aqueous reaction HOOCCOOH + Ge(OH)3(OSiH3) → Ge(OH)3(OC(O)(C(O)(OH))) + SiH3(OH), un-ionized molecules at 1 M in pure water, without explicit solvation
functional: ωB97M-V/C-PCM//B3LYP-D4
remark: checked against only a few measurements
Gibbs energy of reaction at 25 °C: 9.9 kJ/mol

ZrSi2 [Cmcm, #63], self-supporting film (orientation (001), thickness 1.83 nm), thickness of 10 atomic planes
functional: RPBE on rescaled r2SCAN geometries
density of states at the Fermi level: 0.293 states/(eV atom)

one H2O molecule on free-standing graphene with a hexavacancy formed by removing one six-membered ring, dissociatively chemisorbed
functional: rev-vdW-DF2 on r2SCAN+rVV10 geometries
remark: one such state, which may not be the lowest
size of the largest atomic moment that opposes the main one (in its PAW sphere): 0.52 μB
size of the largest atomic moment (in its PAW sphere): 0.52 μB

Ta4N5 [I4/m, #87], W solute, chemical potentials bounded by the elemental phases or spontaneous vacancy formation, competing compounds not considered
functional: optB86b-vdW on r2SCAN geometries
remark: not checked against measurements
equilibrium activation energy of diffusion as an interstitial, from its most stable site (Ta-rich): 5.36 eV
equilibrium activation energy of diffusion as an interstitial, from its most stable site (N-rich): 7.92 eV

In-Ga-Zn oxide (amorphous, 10:1:1 metal atomic ratio), O vacancy holding one H (charge 0; as H on metal; the missing O was bonded to 2 In and 1 Ga; nearest metals Ga at 2.1 Å, In at 2.4 Å, In at 2.8 Å, In at 3.2 Å and In at 3.5 Å)
functional: LAK on r2SCAN geometries
remark: not checked against measurements; a learned potential made the glass; it may ionize in a larger cell; this form is never the stable one in HSE06
standard deviation of the whole ESR pattern from In, Ga and H hyperfine splittings: 668.1 mT
standard deviation of the whole ESR pattern from In, Ga and H hyperfine splittings (without the nucleus that adds most): 23.6 mT
participation ratio of the spin (as a share of a cell of about 180 atoms): 0.029

amorphous InGaO_x (In/Ga = 2/1), Ga atom (bonded to 5 O; 3.91 Å from the defect) at an O vacancy (charge 0; the missing O was bonded to 2 In and 1 Ga; nearest metals Ga at 1.5 Å, In at 1.9 Å, In at 2.4 Å, In at 3.2 Å and Ga at 3.3 Å)
functional: LAK on r2SCAN geometries
remark: such values missed their lab check; a learned potential made the glass
quadrupole coupling C_Q of ⁷¹Ga: 9.4 MHz

uncovered GaN(10-10), band of the Mo-O stretch of O bonded to Mo (one mode per cell) at the reacting site after the step MoO2Cl2 → MoO2Cl* + Cl*, simulation cell of 1.0 nm²
functional: r2SCAN+rVV10
remark: the product may have lower forms
harmonic wavenumber: 1037 cm-1

free-standing (211) slab of antipolar orthorhombic (Pbca) HfO2 with 5 cation layers, indexed with a = 10.0 Å, b = 5.2 Å, c = 5.0 Å, coverage of 3 HF per 89 Å² on each surface
functional: PBEsol on r2SCAN+rVV10 geometries
remark: not checked against measurements
surface energy (mean of both faces, relative to the crystal and free HF at 0 K): 0.2 J/m2
energy relative to the bulk monoclinic (P21/c) phase and free HF at 0 K: 107.4 meV per cation
energy of the crystal that it was cut from relative to the bulk monoclinic (P21/c) phase: 42.3 meV per cation
energy change from the bare film (per HF taken up, negative if favorable): -1.982 eV